Calculated properties

According to PBE, YSb(BO3)2 in R-3 has a formation energy of -2.41 eV per atom. At the r2SCAN+U level, NaSrMnRuO6 in P1 shows a formation energy of -1.96 eV per atom. Experiment gives CsI (Pm-3m) a formation enthalpy of -337 kJ/mol (298 K). At the r2SCAN level, B2 cesium iodide shows a formation energy of -1.78 eV per atom. According to r2SCANh, Mg2P3I in C2/c has a formation energy of -0.67 eV per atom. According to r2SCAN, CuZnBS3 in Cc has a formation energy of -0.60 eV per atom. According to r2SCAN+D3, Ti2CuH2 in I4/mmm has a formation energy of -0.35 eV per atom. Measurements on UO2 (CaF2 type, Fm-3m) find a formation enthalpy of -1084 kJ/mol (298 K). According to r2SCAN, UO2 (uranium dioxide) in Cmce has a formation energy of -3.69 eV per atom. At the r2SCAN+U level, NiFeO(AsO4) in P-1 shows a formation energy of -1.51 eV per atom.